Simulation summary

Mg2LaNbO6 (space group #12); AM05; electron effective mass: 0.68 m_e
NaAgCl2 (space group P3m1); r2SCAN; length of lattice vector a: 3.959 Å; cell length c: 19.09 Å; mass density: 3.878 g/cc; mean NN distance: 2.783 Å
Mo3Si5C8 (space group #156), (0001) biaxial strain, ε = +0.75%; r2SCAN; lattice strain Δd/d_0 of the (0001) planes: -0.364 %
Al5P2As3 (space group #160); r2SCAN+rVV10; m_h* (harmonic average over directions): 0.308 m_e